DFT results

cubic perovskite BaNbO3 in #221, Mo(Nb), 1 in 8 | r2SCAN meta-GGA (remark: doubtful) | degree of spin polarisation around E_F -26.76 % | total magnetization of the cell 0.415 μ_B
orthorhombic As2 Ga5 In1 P4 in #21, neutral Ga(i), 24-atom cell, from the pure elements | DFT-LDA (remark: doubtful: it includes the strain energy of another functional's geometry) | formation enthalpy 2.89 eV
Ti2Al3 in P4/m, (110) surface, 8.9 Å film | r2SCAN meta-GGA | work function 3.76 eV
(100) tetragonal Ba-Sr-Pd compound BaSr3Pd surface in #107, 9.1 Å film | DFT (PBEsol) | surface energy 0.41 J/m²